Calculated properties

compound; space group; case; functional; remark; result; experiment
PbSnS2(010) surface; C2/m, no. 12; film thickness 10.3 Å; HISS; -; computed band gap 0.21 eV; bulk PbSnS2 (Pnma): optical gap 1.05 eV
anticotunnite dilithium oxide; -; O-site P, 25% P substitution; v2-sregTM; doubtful; "net spin moment of the cell 0.250 μB; largest spin moment on one atom 0.109 μB"; -
Mn2IrGa; P4/mmm; -; GGA-PBEsol; not the ground state; "lattice constant a 3.660 Å; lattice constant c 3.828 Å"; -
CoPtCu; P4mm; -; WC; -; "density of states within about 0.2 eV of the Fermi level 0.835 states/eV per atom; spin polarisation near the Fermi level -47.64 %; largest spin moment on one atom 1.809 μB"; -
Y4ScAs5(100) surface; I4/m, no. 87; film thickness 9.0 Å; HLE17; -; electron affinity 4.55 eV; -
ZrSi3S8; P-3m1, no. 164; -; r2SCAN+D3(BJ); -; volume 19.4 Å³/atom; -
V2ZnHg3Ga2; Fmmm, no. 69; -; GGA-PBEsol; -; formation energy 0.13 eV/atom; -
YSc2Al; P4mm; (110) surface, 11.7 Å film; DFT-LDA; -; computed band gap 0.00 eV; -
Sc3C2Sb; P63/mmc; W substituting for Sc (3-fold site), 1 in 18; r2SCAN+D3(BJ)-ATM; doubtful: the cells may differ in a second way, such as a distortion that only some of them made, so their differences needn't come from the stated change; density of states within about 0.4 eV of the Fermi level 0.319 states/eV per atom; -
Cu2HgSnS2Te2; Fmm2; Ag substituting for Hg, 1 in 4; HSE06 hybrid DFT; -; density of states within about 0.4 eV of the Fermi level 0.195 states/eV per atom; -
Cs2IrFCl5(100) surface; I4mm, no. 107; film thickness 14.2 Å; r2SCAN+D3(BJ); -; ionization potential 6.16 eV; -
Co2Cu2Al(001) surface; I4/mmm, no. 139; film thickness 14.2 Å; BEEF-vdW; doubtful: it includes the strain energy of another functional's geometry; surface energy 1.46 J/m2; -
Cd3ZnS3Te; Cm; (010) surface, 4.1 Å film; DFT-LDA; doubtful: it includes the strain energy of another functional's geometry; surface energy 0.37 J/m2; -
Mg2AgAlSe4; I-42m; (100) surface, 5.9 Å film; HSE06 hybrid DFT; -; computed smallest direct gap 2.327 eV; -
Sr2Pd2Ga(100) surface; Immm, no. 71; film thickness 4.3 Å; DFT-LDA; -; work function 2.21 eV; -
DyCuOSe; P4/nmm, no. 129; -; HSE12s; not the ground state; largest spin moment on one atom 4.953 μB; -